[optB88-vdW on rev-vdW-DF2 geometries] clean Au(111) single-crystal surface, ordered monolayer of the phosphonic acid C6H6F9O3P (R-PO(OH)2 → RPO3H* + ½ H2, R = 1H,1H,2H,2H-perfluorohexyl), 3.43 molecules per nm², 1 per cell (remark: not checked against measurements; noisy by about 0.05 eV; without the herringbone reconstruction): bare-substrate work function = 5.47 eV
[rev-vdW-DF2] bare Al(111), ordered monolayer of the alkyne C10H18 (R-C≡CH → RCC* + ½ H2, R = octyl), 4.15 molecules per nm², 2 per cell (remark: not checked against measurements): bare-substrate work function = 4.23 eV
[rev-vdW-DF2] bare Cu(100), ordered monolayer of the thiol C7H8S (R-SH → RS* + ½ H2, R = benzyl), 3.94 molecules per nm², 2 per cell (remark: not checked against measurements): bare-substrate work function = 4.82 eV
[optB88-vdW on rev-vdW-DF2 geometries] bare RuAl(110), ordered monolayer of the alcohol C12H26O (R-OH → RO* + ½ H2, R = dodecyl), 5.32 molecules per nm², 2 per cell (remark: not checked against measurements; r2SCAN+rVV10's magnetism here may be an artefact; noisy by about 0.05 eV): bare-substrate work function = 4.91 eV
[r²SCAN+rVV10 on rev-vdW-DF2 geometries] clean Ir(111) single-crystal surface, ordered monolayer of the thiol C6H5F9S (R-SH → RS* + ½ H2, R = 1H,1H,2H,2H-perfluorohexyl), 2.62 molecules per nm², 1 per cell (remark: not checked against measurements): bare-substrate work function = 5.65 eV
[optB88-vdW on rev-vdW-DF2 geometries] bare Pt(111), ordered monolayer of the carboxylic acid C11H5F17O2 (R-COOH → RCOO* + ½ H2, R = 1H,1H,2H,2H-perfluorodecyl), 3 molecules per nm², 1 per cell (remark: not checked against measurements; noisy by about 0.05 eV): bare-substrate work function = 5.99 eV
[BEEF-vdW on rev-vdW-DF2 geometries] clean Nb(110) single-crystal surface, ordered monolayer of the carboxylic acid C9H18O2 (R-COOH → RCOO* + ½ H2, R = octyl), 4.34 molecules per nm², 1 per cell (remark: not checked against measurements): bare-substrate work function = 4.68 eV